Computed values

According to r²SCAN, CsSb$_2$O$_4$(PO$_4$) (C2/m, No. 12) has a bulk modulus of 84 GPa.
At the r²SCAN level, Ca$_5$ZnO$_6$ (C2/m, No. 12) shows an electron density of states mass of 0.43 m_e, an effective density of conduction states at 300 K of 7.1e+18 per cm³, a distance to the next conduction band of 1.99 eV, a hole mass of 4.4 m_e, a hole density of states mass of 11 m_e and an effective density of valence states at 300 K of 8.9e+20 per cm³.
At the r²SCAN level, TmIr$_3$B$_2$ (P6/mmm, No. 191) shows a states at Fermi level with spin-orbit coupling of 0.32 per eV per atom.
According to r2SCAN+rVV10, RbMnNpS$_4$ (P2$_1$/m, No. 11) has a volume of 24.7 Å³ per atom.